Simulation summary

1. atomic I adsorbed on Si-terminated tetragonal MoSi2(112) precovered with 1.8 C6H6 per nm², 1.65 nm² cell: r²SCAN+rVV10//rev-vdW-DF2 (remark: the same calculation in rev-vdW-DF2 missed its lab check on clean surfaces; an adsorbed state may be short-lived; the clean surface's cell may differ in width) change in adsorption energy from the clean surface (positive if weaker) 0.17 eV
2. polar o-phase (Pca21) HfO<sub>2</sub> (111) film with 6 layers of metal ions and vacuum on both sides, polar axis [001], 1×2 slab with 2 OH⁻ added to the positively poled face and 2 H⁺ to the negatively poled face, 2 Hf replaced by La and 1 O removed per 90 Å² cell, La in the outermost cation layer of the positively poled face: PBEsol on r²SCAN+rVV10 geometries (remark: not checked against measurements; sensitive to the arrangement of H) change on doping in the vacuum-level step (polarization's positive face minus polarization's negative face) -0.25 eV
3. reaction Ru(cyclo[C(CHCH3)CHCHCHCH])(dmpd)* → Ru(dmpd)* + cyclo[C(CHCH3)CHCHCHCH]* on Ru(0001), dmpd: 2,4-dimethylpentadienyl: harmonic transition-state theory on RPBE//rev-vdW-DF2 (remark: an adsorbate's ring lies on the surface, and has nearly left its metal) log10 of the forward rate constant in s⁻¹ (200 °C) 8.1, log10 of the forward rate constant in s⁻¹ (300 °C) 9.0, log10 of the forward rate constant in s⁻¹ (400 °C) 9.7
4. α-cristobalite SiO2(101) with 4.9 single silanols per nm², band of the bend of OH bonded to Hf and Zr (one mode per cell) at the reacting site after the step Zr-O-H* + Hf(NMe2)4 → Zr-O-Hf(NMe2)3* + HNMe2 (earlier: ZrCl4 binds at O-H and loses Cl as HCl, then H2O replaces the grafted group's Cl with OH, releasing HCl (three times)), 1.6 nm² cell: r²SCAN+rVV10 (remark: not checked against measurements; the product may have lower forms) infrared intensity (per cell, field normal to the surface) 40 km/mol
5. dangling bond of Ge3≡Ge• type near the Ge(001)/Al<sub>2</sub>O<sub>3</sub> interface, 0.7 Å into the Ge from interface 1, the upper (001) face of Ge against Al2O3, total charge 0, reaction: Ge-H + H2O → Ge-OH + H2: HSE06 hybrid DFT (remark: one path at one site in one model; an end point may not be fully relaxed; more than one step, with one saddle converged; the path dips below its start; not checked against measurements) forward barrier 1.20 eV
6. amorphous InGaZnO<sub>4</sub> surface model (OH coverage = 6.9 nm⁻²), band of the wag of CH2 bonded to C and O (mixed with the umbrella of CH3 bonded to C; 3 modes per cell) at the reacting site after the step O-H* + Si(OEt)4 → O-Si(OEt)3* + EtOH, in-plane cell area of 1.2 nm²: r²SCAN+rVV10 (remark: not checked against measurements; one small patch, and a learned potential made the glass; the product may have lower forms) infrared intensity (per cell, field normal to the surface) 4.0 km/mol
7. gaseous Si(CH3)3(OCH(CH3)2): ωB97X-D3(BJ) dipole moment 1.06 D
8. interstitially incorporated Ni in amorphous AlN, ensemble mean over amorphous models, lowest-energy site in each: HSE06 on r²SCAN geometries (remark: not checked against measurements; a learned potential made the glass; charge or spin leaves the guest in some cells) transition level above valence band (0/-1) 2.95 eV
9. oxidation of the Si-Si linkage in SiF<sub>3</sub>-SiH<sub>2</sub>SiH<sub>3</sub> (a molecular model of silicon) in aqueous media with H<sub>2</sub>O<sub>2</sub> as the oxidant, with 3 extra water molecules treated explicitly, 1 mol L⁻¹ etchant, oxidation via a multistep mechanism: PBE0-D3(BJ)/SMD//B3LYP-D4 (remark: this method missed its lab check; the change with temperature is unreliable) log10 of the Eyring rate per bond in s⁻¹ (80 °C, 1 mol/L of etchant) 4.6
10. A-lanthanum(III) oxide, cobalt substituting for lanthanum, charge 0, spin 2, about Cs symmetry, nucleus: Co with 4 O at 1.83 to 1.95 Å, part of the defect and with the most spin: r²SCAN on HSE06 geometries (remark: transition-metal guests' couplings missed their lab check; the orbital term is left out, and may be large; in a test radical the isotropic part was over 25% off the all-electron value) isotropic ⁵⁹Co hyperfine coupling a -89.9 MHz, axial ⁵⁹Co hyperfine coupling b (A∥ = a + 2b) 40.6 MHz
11. a Ge dangling bond (backed by three Si) near the interface of SiO2 on relaxed Si0.75Ge0.25(001), 0.5 Å into the Si0.75Ge0.25 from interface 2, total charge 0, reaction: Ge• + HF → Ge-F + H: HISS + transition-state theory with a kT/h prefactor (remark: one path at one site in one model; not checked against measurements) log10 of the zero-point-corrected forward rate per second (at 125 °C) -11.8, log10 of the zero-point-corrected forward rate per second (at 400 °C) -1.4, log10 of the zero-point-corrected reverse rate per second (at 125 °C) 4.8, log10 of the zero-point-corrected reverse rate per second (at 400 °C) 8.3
12. dissociation of adsorbed Ta(CH<sub>3</sub>O)<sub>2</sub>(NH<sub>2</sub>) to adsorbed Ta(CH<sub>3</sub>O)(NH<sub>2</sub>) and CH<sub>3</sub>O on N-terminated ε-TaN(10-11): harmonic transition-state theory on RPBE//rev-vdW-DF2 log10 of the forward rate constant in s⁻¹ (200 °C) 9.6, log10 of the forward rate constant in s⁻¹ (300 °C) 10.3, log10 of the forward rate constant in s⁻¹ (400 °C) 10.8, log10 of the backward rate constant in s⁻¹ (300 °C, per site at unit coverages) 5.8
13. S adsorbed on Sc-terminated ScSi(010), c < a < b setting, S coverage 1.7 nm⁻², lowest-energy site: rev-vdW-DF2 vibrational frequency of S in the fixed host (lowest of three modes) 93 cm⁻¹, vibrational frequency of S in the fixed host (middle of three modes) 96 cm⁻¹, vibrational frequency of S in the fixed host (highest of three modes) 300 cm⁻¹
14. gaseous Ge(OH)3, name: trihydroxogermanium: binary-encounter-Bethe (BEB) theory on G0W0 levels//ωB97X-D3(BJ) (remark: not checked against measurements) electron energy at the peak of the ionization cross section 86 eV
15. one-layer CuAlP<sub>2</sub>Se<sub>6</sub> sheet adopting the CuInP<sub>2</sub>S<sub>6</sub> structure, PE phase, fixed FE cell: r²SCAN+rVV10 (remark: not checked against measurements) energy relative to the polar form 60.16 meV per 10-atom cell
16. elementary step cod* → cyclo[CH<sub>2</sub>CH<sub>2</sub>CHCHCH<sub>2</sub>CHCHCH]* + H* on the Rh(100) surface, cod: 1,5-cyclooctadiene: RPBE//rev-vdW-DF2 activation barrier from the adsorbed reactant 0.23 eV, energy of the transition state relative to the gas-phase reactant -0.07 eV
17. Na-doped tetragonal (P42/nmc) Hf<sub>0.5</sub>Zr<sub>0.5</sub>O<sub>2</sub> with Na on 6.25% of cation sites and compensating vacancies on 4.69% of O sites, 0 GPa, Hf<sub>15</sub>Zr<sub>15</sub>Na<sub>2</sub>O<sub>61</sub> quasirandom supercell, single configuration: r2SCAN meta-GGA (remark: not checked against measurements; the tetragonal cell is distorted, and is tetragonal only on average; the atoms moved further after the cell was relaxed, which leaves some stress) shortest edge of the pseudocubic cell 5.106 Å, middle edge of the pseudocubic cell 5.108 Å, longest edge of the pseudocubic cell 5.140 Å
18. gaseous SiH2FBr, name: bromofluorosilane: G0W0@ωB97X-D3(BJ)//ωB97X-D3(BJ) binding energy of occupied level 1 (counted from the highest, with levels of like energy grouped) 11.3 eV, binding energy of occupied level 2 (counted from the highest, with levels of like energy grouped) 11.6 eV, binding energy of occupied level 3 (counted from the highest, with levels of like energy grouped) 13.1 eV, binding energy of occupied level 4 (counted from the highest, with levels of like energy grouped) 13.6 eV, binding energy of occupied level 5 (counted from the highest, with levels of like energy grouped) 16.5 eV, binding energy of occupied level 6 (counted from the highest, with levels of like energy grouped) 16.6 eV
19. gas-phase ion-pair formation e⁻ + W(CO)4(PMe3) → W(CO)4⁻ + PMe3⁺ + e⁻: B2GP-PLYP-D3(BJ)//ωB97X-D3(BJ) (remark: not checked against measurements) thermochemical threshold energy at 0 K 8.15 eV
20. reaction CH3CH(CH3)CH3* → CH3CH(CH2)CH3* + H* on Al-terminated γ-TiAl(110) precovered with 4.4 Al(CH3) per nm², in-plane cell area 1.37 nm²: harmonic transition-state theory on RPBE//rev-vdW-DF2 log10 of the backward rate constant in s⁻¹ (300 °C, per site at unit coverages) 5.3, log10 of the reaction probability per collision from the gas (300 °C, if the layer doesn't block it) -25.8
21. antiferrodistortive strontium titanium oxide, cadmium substituting for titanium, total spin moment of 1 μB in the -1 charge state and 0 μB in the -2 charge state: DD-r²SCAN (remark: one charge is never the lowest (negative U); depends on the cell's size; may include a distortion of the host itself; from an extrapolated curve; such barriers missed their lab check, and real ones can be far lower) Marcus capture barrier (electron capture at charge -1) 0.51 eV, classical capture barrier from the configuration-coordinate curves (hole capture at charge -2) 0.08 eV, Marcus capture barrier (hole capture at charge -2) 0.10 eV
22. the aqueous cleavage of the Si-Ge bond of SiH-Ge at a corner of a ten-atom cage cut from silicon and capped with H, as on a (111) face, with Si elsewhere (a cluster model of SiGe) by water, 3 further explicit waters, in pure water, associative path: PBE0-D3(BJ)/SMD//B3LYP-D4 (remark: this method missed its lab check) Gibbs energy of the reactant complex relative to the separated reactants (25 °C) 16.7 kJ/mol, Gibbs energy of the first transition state relative to the separated reactants (Si-O forms and 2 H transfers, 25 °C) 98.5 kJ/mol, Gibbs energy of the first intermediate relative to the separated reactants (adduct, 25 °C) 90.3 kJ/mol, Gibbs energy of the second intermediate relative to the separated reactants (with the bond broken and a new group on the center, 25 °C) 105.9 kJ/mol, Gibbs energy of the third transition state relative to the separated reactants (2 H transfers, 25 °C) 106.3 kJ/mol, Gibbs energy of the product complex relative to the separated reactants (25 °C) 9.0 kJ/mol
23. Ga<sub>2</sub>O<sub>3</sub> (amorphous), reaction Ga-O + NH3 → Ga-NH2 + H-O of one molecule with one Ga-O bond, for one representative 2.01 Å Ga–O bond, attacked Ga coordinated by 6 O, leaving O by 3 Ga, at 112° and 136° to the breaking bond: r²SCAN on r²SCAN+rVV10 geometries (remark: the same calculation in r2SCAN+rVV10 missed its lab check on reaction energies; a learned potential made the glass; other bonds change too; the search is unsure in glasses with a metal; includes a lasting rearrangement of the glass) reaction energy (from the free gas and the empty glass, negative if favourable) 1.89 eV
24. OH-terminated α-Al<sub>2</sub>O<sub>3</sub>(0001) with a bridging-OH coverage of 15.3 per nm², reaction O-H* + Fe(iPr-amd)2 → O-Fe(iPr-amd)* + HiPr-amd (first ligand exchange; iPr-amd = N,N'-diisopropylacetamidinato), A = 1.37 nm² per surface cell: r²SCAN+rVV10 (remark: this method missed its lab check on barriers) overall barrier (largest rise from any state to a later one, desorption included) 0.95 eV